DFT results

Task: estimate the r2SCAN+rVV10 shifted to the HSE06 gap result for C4H10NO5P (No. 2).
Answer: E_onset (direct absorption, α = 1/μm) 7.81 eV, theoretical absorption onset energy minus bandgap 0.02 eV, E_onset (direct absorption, α = 10/μm) 7.83 eV, α_dir(589 nm) 0.00 per μm and ideal PCE at 0.5 μm absorber thickness (direct transitions only) 0.0 %

Q: What does r2SCAN+rVV10 shifted to the HSE06 gap give for C13H19NO2 (No. 9)?
A: The E_onset (direct absorption, α = 1/μm) is 4.86 eV, the theoretical absorption onset energy minus bandgap is 0.00 eV, the E_onset (direct absorption, α = 10/μm) is 4.94 eV, the α_dir(589 nm) is 0.00 per μm and the ideal PCE at 0.5 μm absorber thickness (direct transitions only) is 0.0 %.

Task: estimate the r2SCAN shifted to the HSE06 gap result for SiP2O7 (P-1).
Answer: E_onset (direct absorption, α = 1/μm) 9.20 eV, theoretical absorption onset energy minus bandgap 1.18 eV, E_onset (direct absorption, α = 10/μm) 9.67 eV, α_dir(589 nm) 0.00 per μm and ideal PCE at 0.5 μm absorber thickness (direct transitions only) 0.0 %

Task: estimate the r2SCAN shifted to the HSE06 gap result for Am3CmZr4O14 (No. 166).
Answer: E_onset (direct absorption, α = 1/μm) 3.20 eV, theoretical absorption onset energy minus bandgap 0.09 eV, E_onset (direct absorption, α = 10/μm) 3.27 eV, α_dir(589 nm) 0.00 per μm and ideal PCE at 0.5 μm absorber thickness (direct transitions only) 2.7 %

Q: What does r2SCAN shifted to the HSE06 gap give for ErScS3 (Pnma) (remark: 4f levels left out)?
A: The E_onset (direct absorption, α = 1/μm) is 3.10 eV, the theoretical absorption onset energy minus bandgap is 0.40 eV, the E_onset (direct absorption, α = 10/μm) is 3.33 eV, the α_dir(589 nm) is 0.00 per μm and the ideal PCE at 0.5 μm absorber thickness (direct transitions only) is 3.4 %.

Q: What does r2SCAN shifted to the HSE06 gap give for Li4S8Tm3Y (No. 166) (remark: 4f levels left out)?
A: The E_onset (direct absorption, α = 1/μm) is 3.99 eV, the theoretical absorption onset energy minus bandgap is 1.05 eV, the E_onset (direct absorption, α = 10/μm) is 4.05 eV, the α_dir(589 nm) is 0.00 per μm and the ideal PCE at 0.5 μm absorber thickness (direct transitions only) is 0.1 %.

Task: estimate the r2SCAN+rVV10 shifted to the HSE06 gap result for Cl4GdH2Nd (No. 187) (remark: 4f levels left out).
Answer: E_onset (direct absorption, α = 1/μm) 5.26 eV, theoretical absorption onset energy minus bandgap 0.04 eV, E_onset (direct absorption, α = 10/μm) 5.75 eV, α_dir(589 nm) 0.00 per μm and ideal PCE at 0.5 μm absorber thickness (direct transitions only) 0.0 %

Q: What does r2SCAN shifted to the HSE06 gap give for TlIn(SeO4)2 (C2/m)?
A: The E_onset (direct absorption, α = 1/μm) is 4.54 eV, the theoretical absorption onset energy minus bandgap is 0.29 eV, the E_onset (direct absorption, α = 10/μm) is 5.21 eV, the α_dir(589 nm) is 0.00 per μm and the ideal PCE at 0.5 μm absorber thickness (direct transitions only) is 0.0 %.